Calculated properties

With B3LYP-D4/C-PCM with 12 explicit outer waters, we obtain for [Ce(C4H5NO4)(H2O)6]+ in water (tricapped trigonal prismatic, doublet, ligand bound by 1 amine N and 2 carboxyl O; ligand, in any protonation state: iminodiacetate) a mean cerium–carboxyl oxygen bond length of 2.497 Å, an average Ce–N(amine) bond length of 2.798 Å, a mean bond length ⟨Ce–Ow⟩ of 2.642 Å, a total number of HBs donated to the outer solvating waters of 12 and a number of hydrogen bonds donated to the solute by outer-shell water molecules of 9.